formula	case	functional	remark	As 3d binding-energy shift from the defect-free crystal in the initial-state approximation (average of 4 atoms 2.6 Å from the defect center) [eV]	As 3d binding-energy shift from the defect-free crystal in the initial-state approximation (average of 4 atoms 4.7 Å from the defect center) [eV]
cubic GaAs	Sc-on-Ga substitution, charge state 0	DFT-r2SCAN	such values missed their lab check; one k-point can split like atoms by about 0.3 eV	-0.40	0.01